We ran r2SCAN+rVV10//rev-vdW-DF2 on the reaction CH3N(CH2)CH2CH2N* → CH2N(CH2)CH2CH2N* + H* on Al-terminated Ni2Al3(10-11) (remark: the same calculation in rev-vdW-DF2 missed its lab check) and found that its forward activation barrier from the adsorbed reactant is 1.73 eV. When the reaction Si3H8* → SiH3SiHSiH3* + H* on Co/Si-terminated CoSi(100) precovered with 2.6 acac per nm² (1.56 nm² cell, acac: acetylacetonate) is calculated with r2SCAN+rVV10//rev-vdW-DF2 (remark: the same calculation in rev-vdW-DF2 missed its lab check on clean surfaces' barriers; an adsorbate has partly split; it may split as it lands; the slab's lower magnetic state isn't used), the forward activation barrier from the adsorbed reactant is 0.25 eV. We ran RPBE//rev-vdW-DF2 on the reaction SiH3Cl* → SiH3* + Cl* on Si-terminated MnP-type RhSi(011) (axes b < a < c) precovered with 10.1 F per nm² (1.58 nm² cell) (remark: the surface itself rearranges; the layer rearranges into a lower form than its reference; an adsorbed state may be short-lived; the layer has a lower arrangement that the search missed; the barrier may be too high, as the path starts above the reactants' lowest state; counts from the reactant's rearranged layer; the top may be too high, as its layer is in a higher form than the reactant's; may include a further rebuilding of the surface; a lower path, on which other bonds change too, may exist; DFT didn't follow the whole path; the reactant is unbound in this method, so this means little) and found that its forward activation barrier from the adsorbed reactant is 3.82 eV. When the reaction CHCCHC* → CCHCC* + H* on Al/Cu-terminated θ-CuAl2(101) is calculated with r2SCAN+rVV10//rev-vdW-DF2 (remark: the same calculation in rev-vdW-DF2 missed its lab check), the forward activation barrier from the adsorbed reactant is 1.61 eV. When the formation of Ta(NH)* and HN(CH₃)₂* from Ta(HN(CH₃)₂)(NH)* on the N-terminated (10-11) facet of ε-phase TaN is calculated with optB88-vdW//rev-vdW-DF2 (remark: the same calculation in rev-vdW-DF2 missed its lab check), the forward activation barrier from the adsorbed reactant is 0.79 eV. We ran r2SCAN+rVV10//rev-vdW-DF2 on the NiSi(010) surface step SiClI₂(ad) → SiClI(ad) + I(ad) (Ni/Si-terminated, cell edges b < a < c) (remark: the same calculation in rev-vdW-DF2 missed its lab check; the barrier may be too low, as DFT didn't follow the whole path) and found that its forward activation barrier from the adsorbed reactant is 0.20 eV. When bond cleavage in CHNH* yielding CH* and NH* on the Sc/Si-terminated (010) facet of ScSi (axes chosen so that c < a < b) is calculated with r2SCAN+rVV10//rev-vdW-DF2 (remark: the same calculation in rev-vdW-DF2 missed its lab check), the forward activation barrier from the adsorbed reactant is 1.25 eV. When the reaction HCOOH* → HCOO* + H* on Ir(211) precovered with 9.1 CO per nm² (1.09 nm² cell) is calculated with r2SCAN+rVV10//rev-vdW-DF2 (remark: the same calculation in rev-vdW-DF2 missed its lab check on clean surfaces' barriers), the forward activation barrier from the adsorbed reactant is 0.47 eV, the reverse barrier referenced to the products adsorbed separately is 1.17 eV and the ΔE_a,app (covered − clean), with gas-phase reference states is 0.66 eV. We ran optB88-vdW//rev-vdW-DF2 on SiH₂Cl₂(ads) → SiHCl₂(ads) + H(ads) on Si-terminated PtSi(011), axes b < a < c, at an Si precoverage of 15.8 nm⁻² (in-plane cell area 1.58 nm²) (remark: the same calculation in rev-vdW-DF2 missed its lab check on clean surfaces' barriers; the search may have missed a lower arrangement of the layer) and found that its forward activation barrier from the adsorbed reactant is 0.68 eV and its apparent activation energy relative to the gas-phase reactant is 0.17 eV. When the surface reaction MoOBr₃(a) → MoBr₃(a) + O(a) on the Si termination of hexagonal MoSi₂(10-11) is calculated with RPBE//rev-vdW-DF2 (remark: the surface itself rearranges; further bonds break past the saddle), the forward activation barrier from the adsorbed reactant is 0.56 eV. When the decomposition of adsorbed Al(CH₃CH(CH₂)CH₃)3Cl to adsorbed Al(CH₃CH(CH₂)CH₃)2Cl and adsorbed CH₃CH(CH₂)CH₃ on RuAl(110) terminated by both Al and Ru is calculated with r2SCAN+rVV10//rev-vdW-DF2 (remark: the same calculation in rev-vdW-DF2 missed its lab check; a lower path, on which other bonds change too, may exist; the slab's lower magnetic state isn't used), the forward activation barrier from the adsorbed reactant is 0.72 eV. We ran optB88-vdW//rev-vdW-DF2 on the surface reaction SiF₃_ads → SiF₂_ads + F_ads on CoSi₂(110), Co/Si termination (remark: the same calculation in rev-vdW-DF2 missed its lab check) and found that its forward activation barrier from the adsorbed reactant is 0.52 eV. We ran rev-vdW-DF2 on the reaction HI* → H* + I* on Mo(110) precovered with 1.1 PhMe per nm² (in-plane cell area 1.75 nm²) (remark: this method missed its lab check on clean surfaces' barriers) and found that its forward activation barrier from the adsorbed reactant is 0.04 eV and its reverse barrier referenced to the products adsorbed separately is 2.60 eV. We ran RPBE//rev-vdW-DF2 on CH₂CHCHC* → CHCHCHC* + H* on Pt(111) and found that its forward activation barrier from the adsorbed reactant is 0.76 eV. We ran optB88-vdW//rev-vdW-DF2 on CH₂CH(CH₂)O* → CH₂CHCH₂* + O* on Rh(100) (remark: the same calculation in rev-vdW-DF2 missed its lab check) and found that its forward activation barrier from the adsorbed reactant is 0.58 eV. We ran optB88-vdW//rev-vdW-DF2 on the reaction Al(CH3)2Cl* → Al(CH3)2* + Cl* on Al-terminated Al3Ti(110) precovered with 15.0 F per nm² (1.4 nm² cell) (remark: the same calculation in rev-vdW-DF2 missed its lab check on clean surfaces' barriers; the surface itself rearranges; the layer rearranges into a higher form than its reference, and a lower one may exist; the layer has a lower arrangement that the search missed; may include a further rebuilding of the surface; only an estimate, as no saddle converged) and found that its forward activation barrier from the adsorbed reactant is 0.00 eV. We ran r2SCAN+rVV10//rev-vdW-DF2 on the decomposition of adsorbed HCN to adsorbed CH and adsorbed N on silicon-terminated tetragonal WSi₂(112) with 14.5 extra silicon atoms preadsorbed per square nanometer (in-plane cell area 1.24 nm²) (remark: the same calculation in rev-vdW-DF2 missed its lab check on clean surfaces' barriers; an adsorbed state may be short-lived; the surface itself rearranges; the search may have missed a lower arrangement of the layer) and found that its forward activation barrier from the adsorbed reactant is 0.15 eV. We ran optB88-vdW//rev-vdW-DF2 on the splitting of SiH₃SiH₂* into SiH₃* and SiH₂* on the silicon-terminated (110) face of Mo₃Si already carrying 5.9 adsorbed oxygen atoms per square nanometer (in-plane cell area 1.35 nm²) (remark: the same calculation in rev-vdW-DF2 missed its lab check on clean surfaces' barriers; the layer rearranges into a higher form than its reference, and a lower one may exist; an adsorbate has partly split) and found that its forward activation barrier from the adsorbed reactant is 0.39 eV. We ran r2SCAN+rVV10//rev-vdW-DF2 on the reaction Zr(MeCp)2* → Zr(cyclo[C(CH2)CHCHCHCH])(MeCp)* + H* on Si-terminated ZrSi2(021) (axes c < a < b) (remark: the same calculation in rev-vdW-DF2 missed its lab check) and found that its forward activation barrier from the adsorbed reactant is 1.31 eV. We ran optB88-vdW//rev-vdW-DF2 on CH₃N(CH₃)CH₂CHNCH* → N(CH₃)₂* + CH₂CHNCH* on Al-terminated NiAl(100) (remark: the same calculation in rev-vdW-DF2 missed its lab check) and found that its forward activation barrier from the adsorbed reactant is 0.72 eV. When the reaction Al(acac)* → Al* + acac* on Al/Cu-terminated η2-CuAl(001) (axes b < c < a) (acac: acetylacetonate) is calculated with rev-vdW-DF2 (remark: this method missed its lab check; DFT didn't follow the whole path), the forward activation barrier from the adsorbed reactant is 1.23 eV. When AlH(CH₃)₂* → Al(CH₃)₂* + H* on Br-precovered, Al-terminated Al₃Ta(110) (7.2 Br/nm²) (in-plane cell area 1.4 nm²) is calculated with optB88-vdW//rev-vdW-DF2 (remark: the same calculation in rev-vdW-DF2 missed its lab check on clean surfaces' barriers; the surface itself rearranges; the layer rearranges into a lower form than its reference; the layer has a lower arrangement that the search missed; the barrier may be too high, as the path starts above the reactants' lowest state; the saddle has no imaginary mode on a rigid slab; counts from the reactant's rearranged layer; the top may be too high, as its layer is in a higher form than the reactant's; may include a further rebuilding of the surface), the forward activation barrier from the adsorbed reactant is 1.27 eV. When the elementary step *Ti(CH₃)Cl₃ → *Ti(CH₃)Cl₂ + *Cl on Si-terminated C54-TiSi₂(111) in the presence of 3.7 preadsorbed N(CH₃)₂ per nm² (in-plane cell area 1.36 nm²) is calculated with r2SCAN+rVV10//rev-vdW-DF2 (remark: the same calculation in rev-vdW-DF2 missed its lab check on clean surfaces' barriers; the barrier may be far too high, as the path may not begin at the reactant's lowest pose; the saddle has no imaginary mode on a rigid slab; the surface itself rearranges; the layer rearranges into a higher form than its reference, and a lower one may exist), the forward activation barrier from the adsorbed reactant is 1.32 eV and the apparent activation energy relative to the gas-phase reactant is 0.73 eV. When the reaction Ir(PF3)* → Ir* + PF3* on Si-terminated IrSi(011) (axes b < a < c) precovered with 10.2 P per nm² (in-plane cell area 1.57 nm²) is calculated with r2SCAN+rVV10//rev-vdW-DF2 (remark: the same calculation in rev-vdW-DF2 missed its lab check on clean surfaces' barriers), the forward activation barrier from the adsorbed reactant is 1.96 eV and the ΔE_a,app (covered − clean), with gas-phase reference states is -0.45 eV.